Simulation summary

At the r2SCAN level, interstitial H in amorphous InGaZnO4 (charge +1, as a hydroxyl whose O is bonded to Zn at 1.93 Å, In at 2.08 Å, with the next O 1.8 Å from H) (remark: a learned potential made the glass; this method's wavenumbers just missed their lab check) shows a harmonic ν(O-H) of 3322 cm^-1, an O-H bond length of 0.986 angstrom and a q_Bader(H) of 0.63 e.
According to r2SCAN+rVV10//rev-vdW-DF2, Mo((CH3)3CN)2(N(CH3)2)2 adsorbed on Mo(110) precovered with 11.4 Si per nm² (surface cell area 1.75 nm²) (remark: the same calculation in rev-vdW-DF2 missed its lab check on clean surfaces; the surface itself rearranges) has a binding energy to the surface (negative if bound) of -3.26 eV and a ΔE_ads relative to the clean surface (positive = weaker adsorption) of 2.01 eV.
According to r2SCAN, diffusion of interstitial Hf in zinc-blende SiGe [F4̄3m, No. 216] (an ordered alloy, path: the lowest for long-range travel, charge 0) (remark: a change of spin could lower the barrier; not checked against measurements) has a migration energy Em at ΔV/V0 = -1.5% (hydrostatic) of 1.978 eV, a migration energy Em at ΔV/V0 = +1.5% (hydrostatic) of 1.774 eV, a minimum hopping barrier among orientations at ε_biaxial = -2% in the (001) plane of 1.972 eV, a minimum hopping barrier among orientations at ε_biaxial = +2% in the (001) plane of 1.666 eV, a lowest migration barrier over all orientations with uniaxial stress along [110] giving -1% strain of 1.865 eV and a lowest migration barrier over all orientations with uniaxial stress along [110] giving +1% strain of 1.777 eV.
At the transition-state theory on r2SCAN+rVV10 level, the reaction O-H* + RuO4 → O-RuO3(OH)* at a full inhibitor layer of butanoic acid (bound by nPrCOOH + OH* → C4H7O2* + H2O; 3.4 per nm²), less one molecule per cell, on amorphous SiO₂ with 4.1 OH/nm² (A = 1.45 nm², P = 10 Pa) (remark: not checked against measurements; one patch of a glass that a learned potential made; the slab has a lower form; with estimated vibrations) shows a log10 of the forward prefactor in s⁻¹ at 250 °C, with the adsorbed state as the initial state of 11.2 and a log10 of the forward rate constant from the adsorbed state (s⁻¹) at 250 °C of 0.5.
At the r2SCAN+rVV10//rev-vdW-DF2 level, WOF* → WO* + F* on W(110) (remark: this method puts whole depositions too far uphill) shows an energy change of the surface reaction, each species adsorbed on its own of 1.09 eV.
At the scalar-relativistic r2SCAN level, a neutral Ne atom interacting with a neutral Ti atom in vacuum (minimum-energy electronic state among those found) shows an energy spacing of the two most stable electronic configurations identified at an interatomic distance of 2.4 Å of 0.12 eV, an energy spacing of the two most stable electronic configurations identified at an interatomic distance of 2.6 Å of 0.08 eV and an energy spacing of the two most stable electronic configurations identified at an interatomic distance of 2.8 Å of 0.06 eV.
According to r2SCAN+rVV10//rev-vdW-DF2, Ti(HI)(NH) adsorbed on N/Ti-terminated TiN(100) (remark: the same calculation in rev-vdW-DF2 missed its lab check) has an E_f (vs. Ti(s), HI(g), NH₃(g), H₂(g)) of -0.28 eV.
According to PBEsol, Ni at the Σ5 (310)[001] symmetric tilt grain boundary in fcc Cu (1.24 solute atoms per nm²) (remark: the same calculation in r2SCAN missed its lab check; the solute's site lies off the boundary plane) has a lowest segregation energy E_seg,min with respect to the most stable solute site in bulk Cu (negative if bound) of 0.00 eV.
According to RPBE//rev-vdW-DF2, the reaction Ru(CH2CHCH2)2(cod)* → Ru(CH2CHCH2)2* + cod* on Ru(0001) (cod: 1,5-cyclooctadiene) (remark: it probably has a faster way to split; only an estimate, as no saddle converged) has an apparent activation energy relative to the gas-phase reactant of 2.29 eV.
According to RPBE, the (404̄3) boundary between twin-related grains of WC in the WC crystal structure (remark: not checked against measurements) has a grain boundary energy per unit area of 3.348 J m⁻².
According to optB88-vdW//rev-vdW-DF2, the reaction Rh(MeCp)(chd)(g) + 24 HCOOH(g) → Rh(s) + 36 CO(g) + 39/2 H2(g) + 12 H2O(g) (chd: 1,3-cyclohexadiene) (remark: this method missed its lab check, putting depositions too far uphill) has an E_elec(products) − E_elec(reactants) of 35.91 eV, a Gibbs reaction energy at 200 °C, all gases at 1 bar each of 1.05 eV, a Gibbs reaction energy at 300 °C, all gases at 1 bar each of -4.97 eV and a Gibbs reaction energy at 400 °C, all gases at 1 bar each of -11.00 eV.
At the HSE06-D3//r2SCAN+rVV10 level, InMe3 adsorbed on hydroxylated monoclinic HfO2(-111), with 2.3 terminal OH, 2.3 bridging OH and 2.3 H2O per nm² (0.76 intact molecules per nm²) (remark: not checked against measurements; a bond of the surface opens) shows a ΔE_ads (negative means binding) of -1.16 eV.